First-principles data

Crystal & Space group & System & Functional & Remark & Result & measured \\
\hline
W2Mo2S7Se & P3m1 & - & rVV10 & - & lowest optical phonon frequency at Γ (imaginary shown as negative) 16.71 1/cm & - \\
solid hydrogen peroxide (HO) & - & +2.4% biaxial (110) strain at constant perpendicular cell length & rVV10 & - & lowest optical phonon frequency at Γ (imaginary shown as negative) 92.02 1/cm & - \\
PdNiGe & P4/nmm & +1.5% uniaxial strain along [110], other dimensions held & DFT-PBEsol & - & lowest optical phonon frequency at Γ (imaginary shown as negative) 94.71 1/cm & - \\
Sn3P4 & P-43m & - & DFT-r2SCAN & - & lowest optical phonon frequency at Γ (imaginary shown as negative) 76.68 1/cm & - \\
strontium hafnium sulfide Sr$_{2}$HfS$_{4}$ & Pbam & - & PET-OMat-S (machine-learned potential) & - & lowest optical phonon frequency at Γ (imaginary shown as negative) -32.21 1/cm & - \\
ZrWS$_{2}$Te$_{2}$ & P3m1 & - & rev-vdW-DF2 & - & lowest optical phonon frequency at Γ (imaginary shown as negative) 18.38 1/cm & - \\
Cd2SnO4 & Pbam & - & DFT-HSE06 & - & lowest optical phonon frequency at Γ (imaginary shown as negative) 76.84 1/cm & - \\
V2CO & I41/amd & - & DFT-PBEsol & - & lowest optical phonon frequency at Γ (imaginary shown as negative) -52.24 1/cm & - \\
NbPdGeSi & Pmn2$_{1}$ & - & DFT-PBEsol & - & lowest optical phonon frequency at Γ (imaginary shown as negative) 88.30 1/cm & - \\
Hg$_{2}$Pd$_{3}$ intermetallic & C2/m & - & DFT-PBEsol & - & lowest optical phonon frequency at Γ (imaginary shown as negative) 88.72 1/cm & - \\
Sr3Al2As4 & C2/c & - & DFT-r2SCAN & - & lowest optical phonon frequency at Γ (imaginary shown as negative) 56.38 1/cm; ⟨ε$_{∞}$⟩ 7.981; long-wavelength index of refraction (isotropic average) 2.825 & - \\
Zr2CuZn6 & P6/mmm & - & DFT-PBEsol & - & lowest optical phonon frequency at Γ (imaginary shown as negative) 57.83 1/cm; phonon-limited in-plane resistivity ρ$_{ab}$ at 300 K 50.18 μΩ cm; 300 K lattice-scattering resistivity along c 17.96 μΩ cm; dimensionless electron–phonon coupling λ$_{el}$-ph 0.578; electron mean free path at 300 K 4.617 nm & - \\
ordered CaIn$_{0.5}$Ga$_{0.5}$N & P4mm & pressure: 6 GPa & DFT-HSE06 & - & lowest optical phonon frequency at Γ (imaginary shown as negative) 115.6 1/cm & - \\
InGaNAs & R3m & - & MACE-MPA-0 (machine-learned potential) & - & lowest optical phonon frequency at Γ (imaginary shown as negative) 35.54 1/cm & - \\
tin dioxide & Pmn2$_{1}$ & - & DFT-r2SCAN & doubtful: this method may have relaxed the cell to another structure than the given one & lowest optical phonon frequency at Γ (imaginary shown as negative) 85.24 1/cm; ⟨ε$_{∞}$⟩ 4.832 & SnO2 (rutile, P42/mnm): electronic permittivity 3.92 (low temperature) \\
calcium zinc bromide CaZnBr$_{2}$ & R$\bar{3}$m & - & WC & - & lowest optical phonon frequency at Γ (imaginary shown as negative) -36.10 1/cm & - \\